{"formula": "Hf4AgGaN2", "sg": "#187", "xc": "r2SCAN", "crystallographic density Dx [g/cm^3]": 12.14, "mean nearest-neighbour (NN) spacing [angstrom]": 2.409, "cell length a [angstrom]": 3.211, "unit-cell edge length c [angstrom]": 14.09, "average distance from the Ag site to its 12 nearest neighbors [angstrom]": 3.098}